Simulation summary

formula  space group  system  theory  remark  substitution energy [eV]
beta-InSe  -  scandium on the indium site, 1 of 16 replaced  rVV10  -  -1.48
tetragonal CuO  P4₂/mmc, #131  gold on the copper site, 1 of 16 replaced  LDA  doubtful: it includes the strain energy of another functional's geometry  1.39
orthorhombic Sc₂CoAs  Amm2, #38  zinc on the arsenic site, 1 of 6 replaced  PET-OMat-S (machine-learned potential)  -  2.31
tetragonal ordered Hg₀.₅Zn₀.₅Te  I4̄2d, #122  bismuth on the tellurium site, 1 of 16 replaced  PET-OMAD-S (machine-learned potential)  -  1.28